r2SCAN+rVV10 run on a shorted capacitor of tetragonal (P4mm) PbTiO3 (001) on SrO-ended SrRuO3(001) and under SrO-ended SrMoO3(001), 17 cation planes thick, ending in TiO2, cubic perovskite SrRuO3 and cubic perovskite SrMoO3 strained to fit the film, abrupt single-domain model, polarized away from the top interface, at the interface that the polarization points toward (remark: not checked against measurements) finished: Ti(film)–O(electrode) contacts per unit interface area = 6.6 per nm², minimum distance between Ti in the film and O in the electrode = 1.80 Å, average Ti(film)–O(electrode) contact distance = 1.80 Å, O(film)–Sr(electrode) contacts per unit interface area = 26.6 per nm², minimum distance between O in the film and Sr in the electrode = 2.98 Å, average O(film)–Sr(electrode) contact distance = 2.98 Å